First-principles data

When Ir6Pt [Immm] is calculated with SevenNet-l3i5 (machine-learned potential), the ΔE$_{f}$ is 0.01 eV/atom.